Simulation summary

Q: What does PBEsol on r²SCAN geometries give for Ti on Mo's site at the top of the slip by 1/2[11-1] on (112) in Mo [Im-3m] (remark: not checked against measurements)?
A: The segregation energy at the site closest to the fault plane (negative = bound) is 0.148 eV and the minimum segregation energy among sites near the fault, negative if attractive is 0.117 eV.

Task: estimate the RPBE on rescaled rev-vdW-DF2 geometries result for Ru substituting for one Si atom at a depth of 0.6 Å in Co/Si-terminated CoSi(100) (remark: the same calculation in rev-vdW-DF2 missed its lab check on pure metals).
Answer: segregation energy ΔE_seg referenced to a like site 4.4 Å beneath the surface (negative values favour this site) -0.67 eV